Relaxed structures from a DFT study of N on O's site near the interface of Al2O3 on Al0.25Ga0.75N(0001)

They can include metastable forms and reference structures, such as a clean host or a free molecule. Learned potentials proposed many of the starting structures, and made any amorphous part.

A periodic cell (Al142Ga112H8N151O157, charge -1), relaxed in HSE06:
570
Lattice="11.037 11.47 0 -11.92 11.47 0 -0.3357 -0.4538 23.5157" pbc="T T T"
N -8.43 12.355 0.024
N 3.043 12.36 0.02
N 2.526 3.994 0.129
N -0.529 4.795 0.119
N -3.639 5.495 0.076
N 0.795 10.095 0.072
N -6.347 14.643 0.061
N 5.131 14.65 0.051
N 2.086 15.472 0.124
N -0.971 16.269 0.123
N -4.086 16.948 0.097
N 0.365 21.564 0.074
N 0.356 1.682 0.212
N 4.703 6.275 0.225
N -4.561 8.593 0.193
N 6.917 8.585 0.174
N -0.089 13.156 0.211
N -3.198 13.865 0.172
N 8.28 13.87 0.163
N 4.267 17.761 0.213
N 1.731 7.082 0.287
N -1.442 7.844 0.333
N -7.533 9.329 0.259
N 3.933 9.336 0.266
N -2.369 10.922 0.337
N 9.122 10.926 0.335
N -5.388 11.632 0.331
N 6.092 11.633 0.325
N 1.294 18.554 0.293
N -1.868 19.318 0.348
Al -6.75 12.927 0.737
Al 4.73 12.924 0.725
Ga -9.74 13.647 0.73
Ga 1.739 13.651 0.727
Ga -4.579 15.184 0.702
Ga 6.904 15.186 0.689
Ga -1.004 3.005 0.755
Ga 1.221 5.254 0.806
Ga -1.909 5.998 0.809
Ga -4.942 6.763 0.784
Al 3.488 7.574 0.846
Al 5.667 9.826 0.848
Ga -8.914 10.625 0.765
Ga 2.563 10.627 0.763
Ga -0.526 11.342 0.813
Ga -1.448 14.482 0.758
Ga -7.602 15.93 0.777
Ga 3.875 15.933 0.771
Ga 0.776 16.728 0.809
Ga -2.358 17.475 0.808
Ga -5.385 18.239 0.77
Ga -0.966 22.807 0.813
Ga 0.354 8.354 0.854
Ga -2.815 9.093 0.903
Ga 8.653 9.092 0.884
Al -5.817 9.835 0.866
Al -3.641 12.188 0.892
Al 7.841 12.183 0.88
Al 3.043 19.045 0.853
Ga -0.084 19.828 0.864
N -0.968 2.97 2.711
N 4.308 4.486 2.74
N -4.961 6.799 2.741
N 6.516 6.798 2.74
N 3.392 7.56 2.739
N 5.654 9.89 2.745
N -8.93 10.668 2.729
N 2.543 10.672 2.728
N -6.755 12.861 2.684
N 4.723 12.864 2.675
N -9.772 13.638 2.708
N 1.706 13.641 2.705
N -1.41 14.441 2.714
N -4.529 15.191 2.705
N 6.95 15.196 2.693
N 3.868 15.961 2.732
N 2.953 19.031 2.742
N 1.234 5.302 2.763
N -1.872 6.013 2.767
N 0.387 8.308 2.798
N -2.76 9.09 2.821
N 8.719 9.091 2.813
N -5.824 9.89 2.754
N -0.537 11.372 2.758
N 10.946 11.371 2.759
N -3.684 12.151 2.771
N 7.795 12.153 2.763
N 0.794 16.774 2.765
N -2.313 17.483 2.77
N -0.049 19.779 2.807
Ga 2.543 3.975 3.347
Ga 4.748 6.283 3.348
Ga 3.864 9.367 3.341
Al -5.423 11.652 3.343
Al 6.055 11.65 3.332
Al -8.483 12.4 3.341
Al 2.996 12.402 3.337
Ga -6.288 14.662 3.326
Ga 5.191 14.662 3.318
Ga 2.102 15.447 3.347
Ga 0.36 1.697 3.356
Ga -0.534 4.747 3.381
Ga -3.652 5.501 3.358
Al 1.678 7.045 3.374
Ga -1.415 7.805 3.382
Ga -4.531 8.578 3.408
Ga 6.947 8.578 3.397
Ga -7.616 9.366 3.351
Ga 0.804 10.117 3.399
Ga -2.32 10.889 3.396
Ga 9.157 10.886 3.387
Ga -0.081 13.17 3.356
Ga -3.19 13.945 3.359
Ga 8.288 13.944 3.351
Ga -0.977 16.22 3.382
Ga -4.096 16.974 3.354
Ga 4.307 17.753 3.354
Al 1.236 18.515 3.379
Ga -1.859 19.278 3.377
Ga 0.364 21.587 3.402
N -5.402 11.647 5.245
N 6.076 11.649 5.237
N 0.309 1.722 5.316
N -2.699 2.476 5.314
N 2.539 3.975 5.302
N -0.555 4.706 5.343
N -3.671 5.544 5.314
N -6.687 6.314 5.314
N 4.79 6.314 5.312
N 1.661 7.035 5.275
N -1.447 7.837 5.335
N -7.642 9.387 5.304
N 3.835 9.387 5.297
N -10.656 10.127 5.349
N 0.821 10.127 5.346
N 9.169 10.839 5.345
N -8.519 12.366 5.26
N 2.959 12.368 5.256
N -0.132 13.192 5.317
N -3.139 13.945 5.32
N -6.279 14.682 5.287
N 5.199 14.684 5.28
N 2.099 15.446 5.301
N -0.995 16.176 5.345
N -4.112 17.013 5.314
N 1.222 18.504 5.279
N -1.888 19.308 5.334
N -4.493 8.561 5.36
N 6.985 8.562 5.355
N -2.309 10.838 5.35
Ga 2.092 2.192 5.946
Al -0.978 2.957 5.945
Ga -4.067 3.732 5.915
Ga 4.316 4.507 5.889
Ga 1.219 5.253 5.948
Ga -1.878 6.025 5.92
Al -4.951 6.805 5.91
Al 6.527 6.806 5.905
Ga -8.052 7.581 5.917
Ga 3.427 7.583 5.91
Ga 0.344 8.327 5.935
Al -2.747 9.085 5.931
Al 8.731 9.085 5.926
Ga -5.849 9.868 5.915
Ga 5.629 9.868 5.907
Al -8.931 10.631 5.926
Al 2.549 10.632 5.921
Ga -3.637 12.15 5.926
Ga 7.841 12.149 5.92
Ga -6.748 12.898 5.903
Ga 4.732 12.898 5.897
Ga 1.653 13.662 5.945
Al -1.418 14.428 5.948
Ga -4.508 15.204 5.916
Ga 3.876 15.976 5.89
Ga -2.319 17.497 5.919
Ga -0.098 19.797 5.935
Ga -0.094 -0.081 5.961
Ga -0.533 11.389 5.963
Ga 0.778 16.723 5.951
N 4.268 4.496 7.831
N -4.947 6.808 7.799
N 6.532 6.808 7.795
N -2.727 9.099 7.828
N 8.752 9.1 7.825
N -8.913 10.608 7.827
N 2.565 10.609 7.823
N 3.827 15.967 7.832
N -0.059 -0.05 7.92
N 2.056 2.228 7.924
N -0.982 2.905 7.857
N -4.043 3.701 7.869
N 1.249 5.227 7.926
N -1.863 6.013 7.863
N -8.046 7.623 7.87
N 3.431 7.624 7.866
N 0.346 8.317 7.885
N -5.894 9.877 7.863
N 5.583 9.878 7.857
N -0.5 11.421 7.921
N -3.637 12.176 7.886
N 7.841 12.176 7.881
N -6.762 12.915 7.854
N 4.716 12.917 7.851
N 1.615 13.699 7.924
N -1.422 14.376 7.86
N -4.484 15.171 7.871
N 0.809 16.697 7.928
N -2.303 17.483 7.862
N -0.094 19.786 7.885
Ga -6.721 6.299 8.415
Ga 4.757 6.3 8.409
Ga -4.519 8.619 8.439
Ga 6.959 8.62 8.433
Ga -6.295 14.706 8.437
Ga 5.184 14.706 8.437
Al 0.328 1.689 8.542
Al -2.732 2.449 8.456
Al 2.57 3.97 8.476
Ga -0.573 4.719 8.502
Ga -3.639 5.524 8.466
Ga 1.678 7.055 8.503
Ga -1.422 7.794 8.503
Al -7.622 9.379 8.468
Al 3.856 9.38 8.463
Ga -10.671 10.095 8.534
Ga 0.808 10.096 8.534
Ga -2.285 10.887 8.499
Ga 9.193 10.886 8.497
Ga -5.42 11.663 8.502
Ga 6.057 11.663 8.498
Ga -8.526 12.392 8.51
Ga 2.953 12.393 8.508
Al -0.112 13.161 8.543
Al -3.172 13.921 8.459
Al 2.13 15.441 8.479
Ga -1.015 16.19 8.504
Ga -4.08 16.995 8.465
Ga 1.237 18.525 8.506
Ga -1.864 19.264 8.502
N -2.703 2.472 10.339
N -6.709 6.28 10.335
N 4.768 6.279 10.329
N -3.144 13.942 10.342
N 2.651 3.98 10.386
N -3.669 5.538 10.415
N -4.541 8.701 10.373
N 6.937 8.703 10.367
N -7.624 9.416 10.365
N 3.853 9.417 10.36
N -2.263 10.885 10.446
N 9.214 10.884 10.444
N -6.318 14.741 10.373
N 5.161 14.742 10.373
N 2.211 15.452 10.39
N -4.11 17.009 10.414
N -1.859 19.231 10.45
N 0.302 1.682 10.493
N -0.605 4.7 10.473
N 1.693 7.03 10.475
N -1.418 7.761 10.45
N -10.628 10.044 10.499
N 0.85 10.045 10.499
N -5.459 11.678 10.463
N 6.018 11.678 10.46
N -8.554 12.363 10.479
N 2.925 12.364 10.479
N -0.138 13.155 10.494
N -1.045 16.171 10.476
N 1.253 18.501 10.479
Ga -4.075 3.717 10.914
Ga 1.233 5.202 10.885
Ga -4.517 15.188 10.915
Ga 0.793 16.672 10.889
Al -1.023 2.934 11.039
Al 4.382 4.562 10.981
Ga -4.974 6.869 10.961
Ga 6.503 6.87 10.954
Ga -7.983 7.599 10.969
Ga 3.496 7.6 10.964
Ga -2.731 9.109 11
Ga 8.745 9.108 10.998
Al -5.886 9.911 10.989
Al 5.592 9.91 10.987
Ga -6.798 12.985 11.026
Ga 4.681 12.985 11.026
Al -1.463 14.405 11.043
Al 3.942 16.032 10.986
Ga 2.083 2.232 11.066
Ga 0.34 8.256 11.142
Al -8.927 10.602 11.109
Al 2.553 10.602 11.109
Ga -3.638 12.16 11.056
Ga 7.84 12.159 11.052
Ga 1.642 13.703 11.069
Ga -0.102 19.726 11.144
Ga -1.941 6.012 11.171
Ga -11.98 11.284 11.184
Ga -0.5 11.288 11.18
Ga -2.384 17.484 11.173
H -3.598 12.184 12.595
H 7.877 12.189 12.591
O 1.157 4.992 12.712
O -4.872 7.357 12.723
O 6.606 7.358 12.713
O -6.151 9.916 12.729
O 5.328 9.913 12.725
O -4.589 14.835 12.746
O 6.891 14.835 12.745
O -7.188 16.227 12.745
O 0.72 16.464 12.718
O -7.594 7.484 12.77
O 3.881 7.485 12.762
O -2.402 8.961 12.82
O -7.182 13.487 12.844
O 4.294 13.494 12.843
O 4.297 16.233 12.752
O -2.847 20.427 12.817
O -1.076 2.978 12.863
O -8.891 10.783 12.904
O 2.589 10.787 12.903
O -1.517 14.451 12.867
O 1.877 2.432 12.986
O -2.474 6.114 13.003
O 0.237 7.873 13.042
O -0.24 10.734 12.985
O 1.434 13.903 12.99
O -2.916 17.584 13.005
O -0.199 19.342 13.043
O -0.682 22.19 12.987
Al -3.312 7.65 13.559
Al -6.231 14.851 13.628
Al 5.249 14.85 13.628
Al -3.761 19.119 13.558
Al -2.726 2.848 13.746
Al 0.506 3.57 13.664
Al -6.151 8.303 13.694
Al 5.327 8.297 13.695
Al 0.064 15.044 13.671
Al 3.999 6.045 13.785
Al 0.838 6.371 13.781
Al -7.319 10.745 13.84
Al 4.162 10.737 13.839
Al -3.168 14.325 13.75
Al 3.559 17.515 13.794
Al 0.399 17.843 13.786
Al -0.896 9.199 13.946
Al -8.596 13.628 13.982
Al 2.883 13.629 13.985
Al -1.347 20.652 13.952
Al -10.341 11.143 14.187
Al 1.14 11.154 14.188
O -0.365 5.345 14.581
O 2.416 6.171 14.633
O 8.254 12.748 14.615
O -3.222 12.752 14.621
O -0.802 16.816 14.588
O 1.976 17.642 14.645
O 6.972 8.57 14.744
Al -2.144 5.704 14.795
O -4.506 8.568 14.752
O -6.362 11.872 14.819
O 5.111 11.872 14.815
O -7.761 14.987 14.844
O 3.713 14.993 14.847
Al -2.584 17.182 14.799
O -6.368 6.787 14.91
O 5.122 6.775 14.886
O -7.231 9.311 14.867
O 4.243 9.307 14.866
O -2.457 3.956 15.042
O -1.886 7.601 14.985
O -8.803 12.144 14.984
O 2.667 12.149 14.986
O -2.895 15.432 15.045
O -2.302 19.075 14.977
O 0.451 0.795 15.063
O 0.732 9.645 15.112
O -1.998 10.2 15.11
O 9.482 10.199 15.108
O 0.006 12.267 15.072
O -5.218 14.383 15.081
O 6.257 14.382 15.079
O 0.307 21.111 15.124
Al -1.747 11.921 15.263
Al 9.733 11.92 15.257
O 0.847 3.351 15.393
Al -4.864 12.559 15.437
Al 6.614 12.551 15.44
O 0.403 14.822 15.401
O -3.956 5.853 15.531
O -4.393 17.331 15.528
Al -3.462 9.542 15.838
Al 8.01 9.551 15.836
Al -4.963 7.243 16.006
Al 6.511 7.249 16.015
Al -3.973 4.138 16.18
Al -4.418 15.619 16.184
Al -0.111 4.744 16.322
Al -0.561 16.216 16.33
Al 2.362 6.355 16.406
O -4.193 11.011 16.409
O 7.286 11.022 16.409
Al -7.392 12.225 16.358
Al 4.09 12.217 16.363
Al 1.923 17.82 16.417
Al 0.558 1.932 16.556
Al -7.447 9.031 16.557
Al 4.024 9.028 16.563
Al 0.113 13.405 16.561
Al -7.567 15.333 16.589
Al 3.915 15.323 16.59
O -8.96 8.102 16.728
O 2.5 8.107 16.706
O -1.162 1.302 16.768
O -1.726 5.685 16.802
O 0.737 6.162 16.834
Al 0.977 9.1 16.762
O -1.606 12.766 16.779
O -2.167 17.165 16.809
Al 0.544 20.578 16.778
Al -1.837 7.463 16.912
O 0.305 17.618 16.854
Al -2.271 18.947 16.915
O -3.494 8.172 16.976
O -5.755 12.804 17.035
O 5.724 12.808 17.033
O -3.919 19.648 16.953
O -8.091 13.733 17.138
O 3.382 13.729 17.137
O -6.168 7.946 17.222
O 5.28 7.927 17.187
O -5.989 15.89 17.233
O 5.492 15.882 17.231
O 3.247 5.101 17.265
O -0.689 8.78 17.294
O -7.516 10.661 17.299
O 3.955 10.662 17.299
O 2.831 16.581 17.286
O -1.117 20.258 17.308
O -0.191 3.423 17.552
O -0.638 14.89 17.558
O -2.979 3.71 17.663
O -3.419 15.181 17.655
Al -4.747 11.754 17.932
Al 6.734 11.762 17.945
Al -1.858 2.39 17.954
O -10.404 12.794 17.987
O 1.073 12.804 18.002
Al -2.307 13.865 17.955
O 1.533 9.803 18.347
O -9.905 9.807 18.36
Al -2.395 5.242 18.559
O 8.055 12.599 18.648
Al -2.849 16.724 18.572
O -3.428 12.577 18.651
O -1.764 7.088 18.848
Al -8.631 13.713 18.824
Al 2.82 13.697 18.815
Al -6.415 7.585 18.945
O -2.185 18.574 18.854
Al 5.104 7.586 18.952
Al -1.19 9.238 18.964
Al -1.657 20.699 18.984
O -5.573 10.706 19.09
O 5.907 10.755 19.113
Al -10.394 11.391 19.097
Al 1.086 11.385 19.098
Al -6.044 16.044 19.065
Al 5.446 16.013 19.052
O 2.111 3.588 19.218
Al 2.909 5.23 19.248
O 3.712 8.729 19.236
O -2.793 10.019 19.224
O 8.684 10.069 19.245
Al -7.395 10.57 19.216
Al 4.109 10.553 19.23
O -0.636 10.944 19.18
O 1.665 15.063 19.22
Al 2.484 16.692 19.246
O -1.065 22.405 19.184
Al 0.283 3.362 19.338
O 4.602 5.904 19.287
O -7.739 8.732 19.266
Al -0.166 14.841 19.343
O 4.206 17.39 19.3
O 1.656 6.562 19.352
O 1.242 18.036 19.353
O -0.912 2.064 19.475
O -0.837 4.837 19.506
Al 1.938 8.368 19.52
O -8.519 11.997 19.471
O 2.951 11.986 19.473
O -1.368 13.543 19.484
O -7.118 14.652 19.538
O 4.343 14.665 19.534
O -1.281 16.314 19.512
Al 1.495 19.841 19.527
O -3.954 5.113 19.579
Al -2.076 11.876 19.576
Al 9.398 11.86 19.57
O -4.381 16.53 19.596
Al -0.198 6.576 19.695
Al -4.37 9.604 19.731
Al 7.092 9.569 19.736
Al -0.629 18.05 19.698
N 6.559 7.93 19.814
O -4.994 8.017 19.814
O 0.096 8.431 19.95
O -0.328 19.905 19.949
O -10.332 11.123 21.023
O 1.129 11.127 21.021
O 0.543 3.525 21.223
O 3.024 5.034 21.186
O -7.499 10.527 21.194
O 3.964 10.523 21.201
O 6.275 13.494 21.234
O 0.103 14.998 21.225
O 2.599 16.51 21.178
O -9.438 8.586 21.348
O 2.025 8.591 21.344
O -2.635 11.998 21.301
O 8.873 12.021 21.308
O -5.213 13.456 21.251
O -8.517 13.669 21.435
O 2.96 13.671 21.431
Al -6.695 14.327 21.418
Al 4.777 14.327 21.419
O -6.141 16.144 21.436
O 5.342 16.153 21.431
O -2.548 3.77 21.485
Al -3.896 5.039 21.516
O -0.678 6.288 21.459
O -4.248 9.672 21.502
O 7.232 9.72 21.537
Al 2.734 11.838 21.545
O -2.984 15.224 21.501
Al -4.334 16.511 21.518
O -1.08 17.763 21.468
O -3.471 6.841 21.612
O -6.664 7.557 21.606
O -1.463 9.197 21.639
Al 0.466 9.521 21.633
Al -8.739 11.844 21.554
O -1.886 20.668 21.639
Al 0.026 20.991 21.633
Al -0.891 4.464 21.71
O 4.754 7.537 21.656
Al 6.627 7.974 21.658
Al -1.332 15.941 21.716
O -3.859 18.26 21.682
Al 2.235 3.55 21.759
Al -4.863 7.99 21.761
Al -3.596 13.509 21.792
Al 7.892 13.508 21.779
Al 1.795 15.024 21.753
Al 4.45 5.81 21.861
Al -7.818 8.921 21.906
Al 3.656 8.91 21.905
Al 4.019 17.282 21.861
Al -1.861 7.459 22.022
Al -2.738 10.394 22.032
Al 8.744 10.402 22.021
Al -2.281 18.925 22.033
H 0.009 1.204 22.708
H -0.432 12.68 22.708
H 1.368 6.652 22.783
H 5.802 11.142 22.817
H -5.694 11.164 22.823
H 0.921 18.125 22.79
